DFT results

elementary step CH3CH(CH3)OH* → CH3CH(CH2)OH* + H* on Cl-covered Ru(0001) with 5.9 preadsorbed Cl atoms per nm², surface cell area 1.02 nm²; rev-vdW-DF2 (remark: this method missed its lab check on clean surfaces' barriers; any barrier to entering the layer is left out); E_TS relative to the gas-phase reactant -0.24 eV